First-principles data

Compound	Symmetry	System	Theory	Remark	Result
Bi4As3	R-3m, No. 166	neutral C interstitial defect (C_i), 28-atom cell	HISS	-	DOS within ~0.4 eV of E_F 0.424 states/eV per atom
NiIn4	R-3m	Mg substituting for In (12-fold site), 1 in 28	r²SCAN+rVV10	doubtful: the cells may differ in a second way, such as a distortion that only some of them made, so their differences needn't come from the stated change	DOS within ~0.4 eV of E_F 0.416 states/eV per atom
TiBr2I	Cmcm, No. 63	-	rev-vdW-DF2	doubtful: the cell's symmetry or starting geometry may have kept it from a lower structure	DOS within ~0.4 eV of E_F 1.092 states/eV per atom; spin polarization ratio near the Fermi energy 18.38 %; max. atomic spin moment m_s 0.133 Bohr magnetons
Ti3Ge2	P4/mbm, No. 127	neutral Ge-on-Ti antisite (Ge_Ti) (4-fold site), 30-atom cell	DFT (PBEsol)	-	DOS within ~0.4 eV of E_F 0.718 states/eV per atom
Ti2Sn3S6Se4	P-1, No. 2	-	rVV10	-	DOS within ~0.4 eV of E_F 0.251 states/eV per atom
PdPtCuAl	Fmmm, No. 69	-	WC	-	DOS within ~0.4 eV of E_F 0.263 states/eV per atom
Zr8Cr2FePt	C222, No. 21	-	r2SCAN meta-GGA	-	DOS within ~0.4 eV of E_F 1.100 states/eV per atom; spin polarization ratio near the Fermi energy -5.18 %
BaAu4Bi	F-43m, No. 216	Pt-for-Au substitution (Pt_Au), 1 in 16	r2SCAN meta-GGA	-	DOS within ~0.4 eV of E_F 0.326 states/eV per atom
TiCo2P2	P-3m1, No. 164	-	LAK	-	DOS within ~0.4 eV of E_F 0.669 states/eV per atom
Y4SiPTe2	P2/m, No. 10	neutral missing Y atom (v_Y) (next to 2 P, 1 Si and 3 Te), 32-atom cell	r²SCAN+SOC	-	DOS within ~0.4 eV of E_F 0.166 states/eV per atom
TaWS4	Pmmn, No. 59	neutral missing S atom (v_S) (next to 2 Ta and 1 W), 24-atom cell	rVV10	-	DOS within ~0.4 eV of E_F 0.417 states/eV per atom
NiAs-type aluminium arsenide	-	Te-for-As substitution (Te_As), 1 in 18	LAK	doubtful	DOS within ~0.4 eV of E_F 0.106 states/eV per atom
Ti4Nb3VN8	Cm, No. 8	Mo-for-Ti substitution (Mo_Ti) (site 3 of 4), 1 in 12	DFT (PBEsol)	-	DOS within ~0.4 eV of E_F 0.462 states/eV per atom
LaRh6Ge4	P-6m2, No. 187	-	HISS	-	DOS within ~0.4 eV of E_F 0.283 states/eV per atom
Sc2SbBi	P6_3/mmc, No. 194	-	r²SCAN+SOC	doubtful	DOS within ~0.4 eV of E_F 0.235 states/eV per atom
Hf3Cu4Si4	Immm	-	SOGGA11	-	DOS within ~0.4 eV of E_F 0.392 states/eV per atom
Si5C7	Pmm2, No. 25	neutral Si-on-C antisite (Si_C) (site 6 of 7), 48-atom cell	r2SCAN meta-GGA	-	DOS within ~0.4 eV of E_F 0.108 states/eV per atom
MgCuP	P63/mmc	Ga substituting for Mg, 1 in 24	r2SCAN meta-GGA	-	DOS within ~0.4 eV of E_F 0.085 states/eV per atom
TiRuNiAl	F-43m	-	mBEEF	-	DOS within ~0.4 eV of E_F 0.658 states/eV per atom
Nb2Pt3S8Se2	P-3m1, No. 164	neutral S-on-Nb antisite (S_Nb), 45-atom cell	optB88-vdW	doubtful: the cells may differ in a second way, such as a distortion that only some of them made, so their differences needn't come from the stated change	DOS within ~0.4 eV of E_F 0.269 states/eV per atom
WRu12	Im-3, No. 204	-	DFT (PBEsol)	-	DOS within ~0.4 eV of E_F 1.111 states/eV per atom; G_VRH 86.78 GPa; Hill-averaged Young's modulus 238.5 GPa; elastic stiffness coefficient c11 524.6 GPa; elastic stiffness coefficient c12 211.3 GPa; elastic stiffness coefficient c44 57.14 GPa
Ti4SnC2P	P-6m2	W substituting for Ti (site 2 of 2), 1 in 16	HISS	-	DOS within ~0.4 eV of E_F 0.254 states/eV per atom
Ti2Rh6B	Fm-3m, No. 225	Ta-for-Ti substitution (Ta_Ti), 1 in 8	SCAN+rVV10	-	DOS within ~0.4 eV of E_F 0.492 states/eV per atom
triiron silicide	Fm-3m, No. 225	Pt-for-Fe substitution (Pt_Fe) (next to 4 Fe and 4 Si), 1 in 24	DFT (PBEsol)	-	DOS within ~0.4 eV of E_F 0.835 states/eV per atom; spin polarization ratio near the Fermi energy 15.09 %; cell spin magnetic moment 37.99 Bohr magnetons; max. atomic spin moment m_s 2.548 Bohr magnetons